Simulation summary

Within LDA, strontium-doped tetragonal HfO2 (space group P42/nmc) with Sr on 3.12% of its cation sites and compensating vacancies on 1.56% of its O sites (fully relaxed, single Hf31SrO63 SQS) (remark: not checked against measurements; the tetragonal cell is distorted, and is tetragonal only on average) is found to have a shortest edge length of the pseudo-cubic unit cell of 5.038 angstrom, a pseudocubic lattice parameter b_pc, with a_pc ≤ b_pc ≤ c_pc of 5.039 angstrom and a length of the longest pseudocubic cell edge of 5.114 angstrom. HfO2:Sc,F (antipolar Pbca, Sc = 12.5% of cations, F = 6.25% of anions) (fully relaxed, single Hf28Sc4O60F4 SQS) was studied in r2SCAN (remark: not checked against measurements), where its shortest edge length of the pseudo-cubic unit cell equals 5.007 angstrom, its pseudocubic lattice parameter b_pc, with a_pc ≤ b_pc ≤ c_pc equals 5.075 angstrom and its length of the longest pseudocubic cell edge equals 5.225 angstrom. Within PBEsol, antipolar orthorhombic (Pbca) ZrO2 doped with 18.8 cat.% Ce (fully relaxed, single Zr26Ce6O64 SQS) is found to have a shortest edge length of the pseudo-cubic unit cell of 5.118 angstrom, a pseudocubic lattice parameter b_pc, with a_pc ≤ b_pc ≤ c_pc of 5.151 angstrom and a length of the longest pseudocubic cell edge of 5.290 angstrom. (Gd, Ge)-codoped ZrO2 in the antipolar Pbca structure (12.5% and 6.25% cation substitution, respectively, with compensating vacancies at 3.12% of O sites) (fully relaxed, single Zr26Gd4Ge2O62 SQS) was studied in r2SCAN+rVV10 (remark: not checked against measurements), where its shortest edge length of the pseudo-cubic unit cell equals 5.100 angstrom, its pseudocubic lattice parameter b_pc, with a_pc ≤ b_pc ≤ c_pc equals 5.126 angstrom and its length of the longest pseudocubic cell edge equals 5.259 angstrom.